Calculated properties

Crystal & System & Functional & Remark & Quadrupole coupling C_Q of ¹⁷O [MHz] & Field-gradient asymmetry η \\
\hline
amorphous InGaZnO$_{4}$ cooled from the melt at 3 K/ps & O atom (bonded to 2 In and 1 Ga; 2.83 Å from the defect) at interstitial H (charge +1; as a hydroxyl; nearest metals Ga at 2.5 Å, Ga at 2.6 Å, In at 2.6 Å, In at 2.7 Å and In at 2.7 Å) & r2SCAN meta-GGA & such values missed their lab check; a learned potential made the glass & 3.82 & 0.77 \\